- amorphous SiO2 with 4.1 OH per nm², reaction Hthd → thd* + H* (by O-H scission, opening one of the surface's Si-O bonds; Hthd = 2,2,6,6-tetramethyl-3,5-heptanedione (enol)), 1.45 nm² cell, gas at 10 Pa: transition-state theory on rev-vdW-DF2//r²SCAN+rVV10 (remark: this method missed its lab check on sticking probabilities; one patch of a glass that a learned potential made; the slab has a lower form; with estimated vibrations) log10 of the rate constant of the reaction from the adsorbed state in s⁻¹ (250 °C) -1.4
- 4H-SiC [P6$_{3}$mc, #186], cadmium on the silicon site (CdSi), Si(h) site, total magnetization 2 μ_B (q = 0) and 1 μ_B (q = -1): HISS (remark: such values missed their lab check) emission width at 0 K (electron capture at charge 0) 0.41 eV, emission width at 0 K (hole capture at charge -1) 0.34 eV